Compound & Symmetry & Case & Method & Remark & Formation energy [eV] \\
\hline
ordered WS$_{0.5}$Se$_{1.5}$ & No. 156 & neutral antisite W on the Se sublattice (W$_{\mathrm{Se}}$) (site 1 of 3), vs. pure elements, 24 atoms/cell & MACE-MPA-0 (machine-learned potential) & doubtful: it includes the strain energy of another functional's geometry & 4.7 \\
α-SnO & P4/nmm & neutral O vacancy, 32-atom cell, O-rich & PBEsol & doubtful: it includes the strain energy of another functional's geometry & 3.8 \\
Ga6P2As3Sb & P3m1 & neutral As-on-P antisite (site 1 of 2), 36-atom cell, from the pure elements & PBEsol & - & 0.1 \\
HfS$_{4}$Sn & No. 156 & neutral S-site vacancy (V$_{\mathrm{S}}$) (site 3 of 4), vs. pure elements, 24 atoms/cell & rev-vdW-DF2 & - & 4.3 \\
ordered Sn$_{0.5}$Ge$_{0.5}$O$_{2}$ & No. 31 & neutral O-site vacancy (V$_{\mathrm{O}}$) (next to 2 Ge and 1 Sn), vs. pure elements, 24 atoms/cell & MACE-MPA-0 (machine-learned potential) & - & 4.3 \\
ordered Mg$_{0.5}$Zn$_{0.5}$O & No. 156 & neutral Mg-site vacancy (V$_{\mathrm{Mg}}$), -1% biaxial (0001) strain, 36-atom supercell, elemental reference states & PBE & - & 8.2 \\
ordered Cd$_{0.6}$Zn$_{0.4}$S$_{0.8}$Se$_{0.2}$ & No. 8 & neutral S-site vacancy (V$_{\mathrm{S}}$) (site 3 of 4), vs. pure elements, 30 atoms/cell & PBE & - & 3.1 \\
GeTiY & No. 129 & neutral Y-site vacancy (V$_{\mathrm{Y}}$), vs. pure elements, 24 atoms/cell & PBEsol & - & 3.6 \\